Calculated properties

Calculations on cubic Fe$_2$Ni [Fm$\bar{3}$m, #225] with RPBE yield a density of states within about 0.2 eV of the Fermi level of 1.078 states/eV per atom, a mean Fermi velocity of 2.678 10⁵ m/s, a spin polarisation near the Fermi level of -77.24 % and a largest spin moment on one atom of 2.923 μB.

With PBEsol, we obtain for trigonal Sn$_4$Si$_3$C [P3m1, #156] a density of states within about 0.2 eV of the Fermi level of 0.293 states/eV per atom.

Calculations on trigonal ReWS$_3$Se [P3m1, #156] with LDA yield a density of states within about 0.2 eV of the Fermi level of 0.404 states/eV per atom.

Calculations on GaBAsSb [R3m] with r²SCAN+rVV10 yield a density of states within about 0.2 eV of the Fermi level of 0.333 states/eV per atom and a mean Fermi velocity of 9.476 10⁵ m/s.

Calculations on trigonal InGaNAs [P3m1, #156] with PBE yield a density of states within about 0.2 eV of the Fermi level of 0.108 states/eV per atom.

Calculations on BaGd [Pm-3m] (-2% biaxial strain in the (001) plane) with r2SCAN (remark: doubtful) yield a density of states within about 0.2 eV of the Fermi level of 1.031 states/eV per atom and a spin polarisation near the Fermi level of 2.38 %.

With optB88-vdW, we obtain for orthorhombic Ni$_3$Au$_3$Sn$_2$ [Pmm2, #25] a density of states within about 0.2 eV of the Fermi level of 0.625 states/eV per atom.

Calculations on tetragonal WMoAgAl$_5$ [P4/mmm, #123] (+3.6% biaxial strain in (100), no Poisson relaxation) with optB88-vdW yield a density of states within about 0.2 eV of the Fermi level of 0.225 states/eV per atom, an energy relative to the unstrained cell of 34.92 meV/atom and a mean in-plane stress, positive in tension of 9.035 GPa.

With LAK, we obtain for PbIrPAs [P3m1] (+2% biaxial strain in the (0001) plane, other dimensions held) a density of states within about 0.2 eV of the Fermi level of 0.392 states/eV per atom and a mean Fermi velocity of 6.433 10⁵ m/s.

Calculations on monoclinic HfPtTe$_4$ [P2/m, #10] with vdW-DF-cx yield a density of states within about 0.2 eV of the Fermi level of 0.376 states/eV per atom.

With r²SCAN+rVV10, we obtain for TaVN2 [P4/mmm] (at 2.5 GPa) a density of states within about 0.2 eV of the Fermi level of 0.694 states/eV per atom and a mean Fermi velocity of 4.902 10⁵ m/s.

With PBE, we obtain for tetragonal Na$_2$Mn$_2$CS [P4mm, #99] a density of states within about 0.2 eV of the Fermi level of 0.620 states/eV per atom, a spin polarisation near the Fermi level of -21.61 % and a largest spin moment on one atom of 1.105 μB.